Ti8Nb2CrSb5 (C2), Bi substituting for Sb (next to 2 Nb and 8 Ti), 1 in 10 / OFR2 (remark: doubtful: it includes the strain energy of another functional's geometry) / substitution energy: 1.00 eV